Computed values

1. dissociation of adsorbed NH3 into adsorbed NH2 and H on C6H6-precovered Mo(110) (1.7 C6H6 per nm²), simulation cell of 1.75 nm² in the surface plane: optB88-vdW//rev-vdW-DF2 (remark: the same calculation in rev-vdW-DF2 missed its lab check on clean surfaces' barriers; any barrier to entering the layer is left out) transition-state energy referenced to the vapor-phase reactant -0.15 eV
2. cyclo[CH2CH2CH2CH2CH2]* → cyclo[CH2CH2CH2CH2CH]* + H* on Si-terminated IrSi(011) (b < a < c): RPBE//rev-vdW-DF2 transition-state energy referenced to the vapor-phase reactant 1.40 eV
3. *C2H6 → *C2H5 + *H on the Al/Sc-terminated Al3Sc(111) facet: RPBE//rev-vdW-DF2 transition-state energy referenced to the vapor-phase reactant 1.73 eV
4. SiH3Cl(ads) → SiH2Cl(ads) + H(ads) on MoSi2(112) (tetragonal, Si termination, F precoverage 14.5 nm⁻²), simulation cell of 1.24 nm² in the surface plane: rev-vdW-DF2 (remark: this method missed its lab check on clean surfaces' barriers; the layer has a lower arrangement that the search missed; the surface itself rearranges; the layer rearranges into a higher form than its reference, and a lower one may exist; may include a further rebuilding of the surface) transition-state energy referenced to the vapor-phase reactant 1.04 eV